With CCSD(T)//ωB97X-D3(BJ), we obtain for gaseous RuOI (name: iodooxoruthenium) (remark: not checked against measurements; a ground state's spin is unsure; probably a little low, as the bonds to iodine come out too short) an electron affinity (vertical) of 2.19 eV.

Calculations on an O atom (bonded to 2 In, 1 Ga and 1 Zn; 3.82 Å from the defect) at interstitial H (charge -1; as a hydroxyl; nearest metals Zn at 2.1 Å, Zn at 2.3 Å, Ga at 2.3 Å, In at 2.7 Å and In at 3.0 Å) in amorphous oxide with a metal composition of In:Ga:Zn = 2:1:1 with r²SCAN (remark: not checked against measurements; a learned potential made the glass; it may ionize in a larger cell; metals trap two of the electrons, and in HSE06 such forms are almost never as stable as charge +1; without the cell's charged background, about 0.2 eV higher per unit of positive charge; with the core hole its sign may differ) yield an initial-state O 1s core-level shift (CLS) from the mean O binding energy in the defect-free film of 0.15 eV and an O 1s BE shift (initial state only, same atom, defective minus pristine) of 0.44 eV.

With HSE06, we obtain for C on O's site next to C on Si's site in α-quartz SiO2 (P3221) (charge -1, spin 1/2, about C1 symmetry, nucleus: O with 2 Si at 1.60 to 1.63 Å, 2.84 Å from the atom with the most spin) (remark: this charge is never the stable one) a p-projected spin magnetization within the atom's PAW sphere of 0.016 electrons.

Calculations on the reaction MoO2Cl2 → MoO2Cl* + Cl* at a full inhibitor layer of thiophene (bound by thiophene → C4H4S*; 2.6 per nm²), less one molecule per cell, on bare Mo(110) (1.54 nm² cell) with optB88-vdW//r2SCAN+rVV10 (remark: not checked against measurements) yield a reaction energy from the separated reactants to the adsorbed products of -4.40 eV.

Calculations on Ir(111) with adsorbed CHCCH with rev-vdW-DF2 yield a shortest C–Ir bond length between adsorbate and surface of 2.06 angstrom, a C-H bond length of the adsorbed species of 1.09 angstrom and a r_max(C–C), adsorbate-internal bonds of 1.40 angstrom.

Calculations on free-standing h-BN monolayer with an Li adatom with HSE06 (remark: the conduction band edge is a weakly bound state; such values missed their lab check) yield an E_CBM - E(0/+) of 2.51 eV.

Calculations on chromium replacing scandium in ScAl7N8 (Cm) (an ordered alloy) with DD-RSH-CAM (remark: less sure for a partly filled d or f shell; a charge may not be stable; this method missed its lab check) yield an E(+/2+) - E_VBM of 0.18 eV and an E_CBM - E(+/2+) of 5.83 eV.

With r2SCAN-D4//PBE0-D3(BJ), we obtain for the gas-phase reaction TaCl4(StBu) → TaCl4(SH) + Me2C=CH2 (remark: not checked against measurements) a ΔH_298K for the reaction of 72.1 kJ mol⁻¹.

With TASK, we obtain for a threefold-coordinated Si defect (bonded to three Si) to which Cl is added, near the interface of Al2O3 on (001)-oriented Si (0.9 Å into the Si from interface 1, the upper (001) face of Si against Al2O3) (remark: one site in one model; one charge is only metastable; a lower structure may be missing; the passivant also bonds to other atoms; the same calculation in HSE06 missed its lab check) an E(0/-1) − EV, with EV of Si of 1.02 eV.

Calculations on the asymmetric 43.2° grain boundary (5 -8 4)/(-10 -2 1) (Σ35) in CsCl-type IrAl with r2SCAN + Landauer transport (remark: this method missed its lab check on pure metals' clean boundaries; a form of nearly equal energy has another resistance; may not be converged) yield a specific resistance of 7.35 fΩ m², an average reflection probability R for electrons incident from the (5 -8 4) grain of 69.3 %, an average reflection probability R for electrons incident from the (-10 -2 1) grain of 70.4 % and a ballistic Landauer conductance per unit area of 0.09501 ×10¹⁵ S/m².

Calculations on the reaction HBr* → Br* + H* on Si/Ti-terminated C54-TiSi2(131) (axes a < b < c) with harmonic transition-state theory on r2SCAN+rVV10//rev-vdW-DF2 (remark: the same calculation in rev-vdW-DF2 missed its lab check on barriers; the saddle is mainly another motion than the bond's breaking) yield a log10(k1/s⁻¹), forward step, T = 200 °C of 12.9, a log10(k1/s⁻¹), forward step, T = 300 °C of 13.0, a log10(k1/s⁻¹), forward step, T = 400 °C of 13.0, a log10 of the reverse rate constant in s⁻¹ at 300 °C, per site at unit coverages of -5.7 and a log₁₀ of the surface reaction probability per collision from the gas phase at 300 °C of -0.3.

Calculations on H_i defect in amorphous In-Ga oxide, cation ratio In:Ga = 3:1 (charge -1, as a hydroxyl whose O is bonded to In at 2.15 Å, In at 2.27 Å, with the next O 2.02 Å from H) with r²SCAN (remark: a learned potential made the glass; this method's wavenumbers just missed their lab check) yield a harmonic O–H stretch wavenumber of 3701 1/cm, an interatomic distance of the O–H bond of 0.967 angstrom and a QTAIM charge of H of 0.56 e.